At the DFT-r2SCAN level, a Zn atom (neighbours O at 1.86, 1.92 and 2.14 Å; H at 1.70 Å; nearest metal In at 2.97 Å; 1.7 Å from the defect) at an O vacancy holding one H (charge +1; as H on metal; the missing O was bonded to 1 In and 3 Zn; nearest metals Zn at 1.8 Å, Zn at 2.0 Å, In at 2.2 Å, Zn at 2.6 Å and Ga at 3.3 Å) in amorphous InGaZnO4 (remark: not checked against measurements; a learned potential made the glass; without the cell's charged background, about 0.2 eV higher per unit of positive charge; with the core hole its sign may differ) shows an initial-state Zn 1s binding-energy shift (relative to its element's mean in the defect-free film) of 0.67 eV and an initial-state Zn 1s binding-energy shift (relative to the same atom without the defect) of 1.10 eV.